Calculated properties

L12 Ni₃Cu, (111) facet, t_film = 4.0 Å / GGA-PBE (remark: doubtful) / total magnetic moment per atom 0.41 μB per atom
monoclinic silicon diselenide in C2/c, P_{Se} center, 1 in every 24 substituted / DFT-LDA / net spin magnetisation per cell 0.999 μB / largest local magnetic moment (spin contribution) 0.516 μB
D019 WCo3 in P63/mmc, (0001) surface, 6.1 Å film / GGA-PBE / mean nearest-neighbour distance 2.481 Å / vertical distance between the film's topmost and bottommost nuclei 4.044 Å / closest atom–atom distance 2.463 Å
Pb2TeS in P4/mmm / GGA-PBE / elastic Debye temperature θ_D 192.0 K
NiCu in P-6m2, (11-20) surface, 7.4 Å film / optB88-vdW (remark: doubtful) / spin polarization near E_F -56.24 % / largest local magnetic moment (spin contribution) 0.518 μB
vanadium dioxide, thin (001)-oriented layer, t ≈ 7 Å, outermost V atoms replaced with Nb / DFT-LDA / work function φ 4.53 eV
hexagonal Zn₃Sc in P6₃/mmc / GGA-PBEsol / density of states within about 0.4 eV of the Fermi energy 0.487 states/eV per atom
tetragonal Cu₃Ag₃N₂ in P4̄m2, Pb_{Ag} center (site 2 of 2), 1 in every 12 substituted / GGA-PBE (remark: doubtful) / net spin magnetisation per cell 0.254 μB / largest local magnetic moment (spin contribution) 0.040 μB